First-principles data

formula & symmetry & method & remark & mixing energy relative to NbAl₂ and ZrAl₂ in the P6/mmm structure [meV per atom] \\
\hline
hexagonal ZrNbAl₄ intermetallic & P6/mmm, no. 191 & LDA & doubtful: the cell and its end members may not have kept one structure & 38.57 \\